formula  space group  case  measured  method  remark  WF [eV]
(010) orthorhombic ordered Hf0.5Zr0.5Si surface  Pmc2_1  5.2 Å thick film  -  PBEsol  -  4.03
AuAg intermetallic  -  (11-20) film, film thickness ~9 Å, {110}-oriented with respect to the parent cubic axes, Mg in place of the outermost Ag  -  PBEsol  -  3.96
trigonal TiMoC (titanium molybdenum carbide)  P3m1  (11-20) face, 6.0 Å thick film  -  PBE  -  3.52
CrSiTe3  -  neutral Si-on-Cr antisite in a sheet, 30-atom cell  -  revPBE  -  4.44
ThFe2CSi  Cmcm  (100) surface, 7.7 Å film  -  r²SCAN  doubtful  4.07
(110) tetragonal ordered Ti0.5Zr0.5N surface  P4/mmm  11.0 Å thick film  -  PBEsol  -  2.55
Mg3RuC4  Immm  (100) surface, 8.5 Å film  -  r²SCAN+D3(BJ)  -  3.58
PdNi  R-3m  (11-20) surface, 5.3 Å film  -  PBE  -  4.69
orthorhombic TaW2 intermetallic  Fmmm  (001) face, 20.4 Å thick film  -  PW91  -  4.48
rhombohedral FeCoSi4 (iron cobalt silicide)  R-3m  (11-20) face, 3.8 Å thick film  -  PBE  doubtful  4.52
(11-20) δ-WN surface  -  5.7 Å thick film  WN (phase not stated): work function 5 eV  PBEsol  -  4.54
TaWSe4 (tantalum tungsten selenide)  -  substitutional Sb impurity at the W site in a sheet, 25% Sb substitution  -  r²SCAN  -  5.46
monoclinic Sn3Te2 (tin telluride)  P2_1/m  (010) face, 8.1 Å thick film  -  PBE  -  4.30
tetragonal Fe4Co intermetallic  I4/m  (110) face, 13.5 Å thick film  -  r²SCAN  -  3.98
(010) B27 TiSi surface  -  9.1 Å thick film  -  PBE  -  3.91
SnSb (tin antimonide)  -  (100) film, ~15 Å thick, outermost Sn replaced by Ge  -  PBEsol  -  4.43
tetragonal Ta4C5 (tantalum carbide)  I4/m  (001) face, 6.6 Å thick film  -  PBE  -  4.50
C40 NbSi2  P6222  (0001) surface, 8.8 Å film  NbSi2 (P6222): work function 4.18 eV (298 K)  RPBE  -  3.89
(010) orthorhombic Mo2C surface  -  12.1 Å thick film  Mo2C (phase not stated): work function 4.74 eV  LDA  -  4.55
(100) monoclinic ordered Sc0.8In0.2N surface  C2/m  13.8 Å thick film  -  PBE  -  3.45
(110) zinc-blende GaBi surface  F-43m  11.4 Å thick film  -  PBE  -  4.11
MnNi2Si (manganese nickel silicide)  -  (110) film, ~8 Å thick, outermost Mn replaced by Be  -  PBE  -  5.01
(11-20) hexagonal ScBC surface  P6_3/mmc  7.3 Å thick film  -  LDA  -  3.73
(11-20) rhombohedral GeSiCSn surface  R3m  5.7 Å thick film  -  PBEsol  -  4.83